K2TlAgBr5 (space group Cmc21) | r²SCAN+rVV10 | mean energy of the filled silver 4d states measured from the valence band edge -2.57 eV | n(Br 4p) per atom summed over filled states 5.5 | mean energy of the filled bromine 4p states measured from the valence band edge -2.26 eV
ordered CsCeSe<sub>1.5</sub>S<sub>0.5</sub> (space group P3m1) | r²SCAN+rVV10 | mean energy of the filled selenium 4p states measured from the valence band edge -2.59 eV | n(S 3p) per atom summed over filled states 4.9 | mean energy of the filled sulfur 3p states measured from the valence band edge -2.94 eV
LiIn<sub>2</sub>CrBr<sub>6</sub> (space group P2<sub>1</sub>/c) | r²SCAN+U+rVV10 | mean energy of the filled bromine 4p states measured from the valence band edge -2.68 eV
CsPbRhCl<sub>6</sub> (space group P312) | r²SCAN+rVV10 | mean energy of the filled rhodium 4d states measured from the valence band edge -2.24 eV | n(Cl 3p) per atom summed over filled states 5.4 | mean energy of the filled chlorine 3p states measured from the valence band edge -2.62 eV